Q: What does r²SCAN give for TaV5Si2 (P-4m2)?
A: The theoretical density is 7.57 g cm⁻³, the ΔE vs. competing phases is 82 meV/atom, the atomization energy per atom is 5.52 eV atom⁻¹ and the N(EF) is 1.10 per eV per atom.

Task: estimate the r²SCAN result for Mo2GeAs (11-20) (P-6m2).
Answer: E_surf 1.83 J m-2

Q: What does r²SCAN give for LuSn4 (R-3m)?
A: The theoretical density is 6.79 g cm⁻³, the atomization energy per atom is 3.58 eV atom⁻¹ and the N(EF) is 0.367 per eV per atom.

Q: What does r²SCAN give for calcite-type titanium borate?
A: The bulk modulus B is 192 GPa.